Calculated properties

r²SCAN + spin-orbit coupling gives conduction electrons in RbSc(SeO3)2 (#186) a S (600 K, doping 1e+18 cm⁻³) of -792 uV/K, a S (600 K, doping 1e+19 cm⁻³) of -593 uV/K, a S (600 K, doping 1e+20 cm⁻³) of -395 uV/K and a S (600 K, doping 1e+21 cm⁻³) of -198 uV/K.